DFT results

Formula, System, Functional, Remark, Result
amorphous In-Ga-O with In:Ga = 1:1, "In atom (with a share of the trapped electrons; neighbours O at 2.13, 2.14, 2.24 and 2.35 Å; nearest metal In at 2.79 Å; 2.84 Å from the defect) at interstitial H (charge -1; as a hydroxyl; nearest metals Ga at 2.6 Å, In at 2.7 Å, In at 2.9 Å, In at 2.9 Å and Ga at 2.9 Å)", HSE06 ΔSCF on r2SCAN geometries, "not checked against measurements; a learned potential made the glass; metals trap two of the electrons, and in HSE06 such forms are almost never as stable as charge +1; without the cell's charged background, about 0.2 eV higher per unit of positive charge", In 3d core-level binding energy shift relative to the In average in the defect-free film -0.29 eV
GaN(0001) with OH (θ = 3/4) and H₂O (θ = 1/4) coadsorbed on separate top-layer Ga atoms, "Cl atom (in Cl5Si2; bonded to Si; one of 5 alike) of the adsorbed product of the step O-H* + Si2Cl6 → O-Si(SiCl3)Cl2* + HCl (SiCl3 = trichlorosilyl), 0.95 nm⁻² coverage", HSE06 ΔSCF on r2SCAN+rVV10 geometries, "not checked against measurements; the slab has an unscreened polarization field; the surface is metastable, as it has a lower form; the product may have lower forms", Cl 2p3/2 core-electron binding energy shift (ΔCEBE) relative to Cl bound to Si in an isolated Si₂Cl₆ molecule -1.73 eV
amorphous Ga-Zn-O with Ga:Zn = 1:5, "12 Ga atoms, pristine, quenched model 4", r²SCAN, not checked against measurements; a learned potential made the glass, "average initial-state Ga 1s binding energy shift of the 12 atoms coordinated by 4 O, relative to the average over all Ga atoms 0.00 eV"
β-Si3N4(0001) with 6.0 NH2 and 6.0 NH per nm², "C atom (in a molecule with no bond to the surface; bonded to H, 2 C and Zr; one of 5 alike) of intact adsorbed ZrCp(NMe2)3, coverage 0.67 per nm²", r2SCAN ΔSCF on r2SCAN+rVV10 geometries, "its lab check passed, but had no case like this", "C 1s core-level binding energy (CLBE, from the surface's pre-adsorption vacuum level, aligned to one measured peak) 289.26 eV"